DFT results

Crystal  Symmetry  Case  Method  Remark  Maximum zone-center phonon frequency (no LO-TO splitting) [cm⁻¹]
V2Mn3CoGe2  R3m  -  DFT-PBEsol  without LO-TO splitting  322
B1 yttrium nitride  -  +1.6% biaxial strain parallel to (110)  SOGGA  without LO-TO splitting  200
tetragonal Na5HCl4  I4/mmm  -  DFT-PBEsol  without LO-TO splitting  716
rhombohedral InGaN2  R-3m  -  SevenNet-0 (machine-learned potential)  without LO-TO splitting  531
monoclinic TiWCoAl6  P2  -  PET-OMat-S (machine-learned potential)  without LO-TO splitting  408
rhombohedral Zr3VC3N  R3m  -  PET-MAD-S 1.6 (machine-learned potential)  without LO-TO splitting  679
orthorhombic BaCa2Sn  Cmcm  -  HISS  without LO-TO splitting  180
orthorhombic W5Ag3  Cmm2  -  PET-OMat-S (machine-learned potential)  without LO-TO splitting  201
hexagonal yttrium iodide  P63/m  fixed NpI3 cell  PBEsol+U  without LO-TO splitting  131
rhombohedral IrCo3Pt  R3m  -  SevenNet-l3i5 (machine-learned potential)  without LO-TO splitting  305
orthorhombic Pt4NiAl2Si3  Amm2  -  DFT-PBEsol  without LO-TO splitting  341
tetragonal Mo2CrNiN  P4/mmm  -  DFT-PBEsol  without LO-TO splitting  784
trigonal Pb3Nb2TiO9  P-3m1  -  DFT-PBEsol  without LO-TO splitting  702
tetragonal MgZn2Se3  I-4m2  -  SevenNet-l3i5 (machine-learned potential)  without LO-TO splitting  295
Sc2PtAl4Pb2  I4/mmm  -  SevenNet-0 (machine-learned potential)  without LO-TO splitting  345
tetragonal La12In3Al  P4/mmm  -  PET-MAD-S 1.6 (machine-learned potential)  without LO-TO splitting  194